Calculations on Pt on Ti's site in rutile TiO2 (P42/mnm) (charge +2, spin 1, about C1 symmetry, nucleus: Ti with 6 O at 1.81 to 2.14 Å, 2.14 Å from the atom with the most spin, mean of 2 alike) with PBEsol on HSE06 geometries (remark: not checked against measurements) yield a nuclear quadrupole coupling constant CQ of ⁴⁷Ti of -21.5 MHz.
With hybrid DFT (HSE06), we obtain for a pair made of a scandium-on-hafnium substitution and a titanium-on-hafnium substitution in monoclinic HfO2 (charge 0, spin 1/2, about C1 symmetry, nucleus: Ti with 7 O at 1.82 to 2.36 Å, part of the defect, 4.23 Å from the atom with the most spin) (remark: not checked against measurements; a lower, rearranged state exists) a nuclear quadrupole coupling constant CQ of ⁴⁷Ti of 18.2 MHz and a quadrupolar asymmetry parameter ηQ of 0.64.
Calculations on a pair made of a titanium-on-indium substitution and an oxygen self-interstitial in c-In2O3 (charge +2, spin 1/2, on the In site with 6 O at a mean 2.19 Å, about C1 symmetry, nucleus: Ti with 7 O at 1.91 to 2.13 Å, part of the defect, 2.13 Å from the atom with the most spin) with r2SCAN on HSE06 geometries (remark: not checked against measurements) yield a nuclear quadrupole coupling constant CQ of ⁴⁷Ti of 23.8 MHz.
With r2SCAN on HSE06 geometries, we obtain for Ru on Ti's site in tetragonal SrTiO3 (I4/mcm) (charge +1, spin 3/2, about C1 symmetry, nucleus: Ti with 6 O at 1.87 to 2.04 Å, 3.93 Å from the atom with the most spin, mean of 3 alike) (remark: not checked against measurements; some of the distortion may be the host's own) a nuclear quadrupole coupling constant CQ of ⁴⁷Ti of 10.2 MHz.
Calculations on a pair made of a nitrogen-on-oxygen substitution and a titanium-on-magnesium substitution in MgO (charge +2, spin 1/2, about C2v symmetry, nucleus: Ti with 5 O at 1.98 to 2.01 Å and 1 N at 2.00 Å, part of the defect, 2.0 Å from the atom with the most spin) with r2SCAN on HSE06 geometries (remark: not checked against measurements) yield a nuclear quadrupole coupling constant CQ of ⁴⁷Ti of -13.2 MHz.
Calculations on a pair made of a sulfur-on-nitrogen substitution and a titanium-on-aluminum substitution in AlN (charge +1, spin 1/2, about Cs symmetry, nucleus: Ti with 4 N at 1.91 to 2.38 Å and 1 S at 2.36 Å, part of the defect and with the most spin) with hybrid DFT (HSE06) (remark: not checked against measurements) yield a nuclear quadrupole coupling constant CQ of ⁴⁷Ti of -31.4 MHz and a quadrupolar asymmetry parameter ηQ of 0.68.
Calculations on a pair made of a phosphorus-on-silicon substitution and a titanium-on-silicon substitution in β-Si3N4 (charge -2, spin 1/2, about C1 symmetry, nucleus: Ti with 4 N at 1.93 to 1.99 Å, part of the defect and with the most spin) with DD-PBE0 on HSE06 geometries (remark: not checked against measurements) yield a nuclear quadrupole coupling constant CQ of ⁴⁷Ti of -60.4 MHz.